Compound; Case; Functional; Remark; Result
substitutional Ta at the Al site 4.2 Å below the Al/Ru-terminated RuAl(110) surface; -; rev-vdW-DF2; this method missed its lab check on pure metals; E_f(Ta_Al) with respect to solid Ta and Al -0.47 eV
substitutional Li on the Ti site in amorphous Ti38B25N37; average over sites; RPBE on r2SCAN geometries; "not checked against measurements; a learned potential made the glass"; site-substitution energy against elemental bulk Li and Ti 1.08 eV
S in place of one N atom in the top plane of the TiN(100) surface; S relaxes off the site; rev-vdW-DF2; this method missed its lab check on pure metals; "substitution energy (S taken from gaseous H2S minus H2, N returned to gaseous NH3 minus 3/2 H2) -1.12 eV; E_seg (vs. equivalent site 4.3 Å deep, negative when this site is preferred) -3.69 eV"
Pt(111) with one Pt atom 2.3 Å below the surface replaced by Nb; -; RPBE on rescaled rev-vdW-DF2 geometries; the same calculation in rev-vdW-DF2 missed its lab check on pure metals; "E_f(Nb_Pt) with respect to solid Nb and Pt -3.62 eV; E_seg (vs. equivalent site 4.6 Å deep, negative when this site is preferred) -0.29 eV"